{"formula": "Y6InBiO2", "sg": "Fm-3m", "xc": "HSE", "density of states within about 0.2 eV of the Fermi level [states/eV per atom]": 0.801}
{"formula": "LaCuSi", "sg": "P63/mmc", "xc": "HSE", "density of states within about 0.2 eV of the Fermi level [states/eV per atom]": 0.164}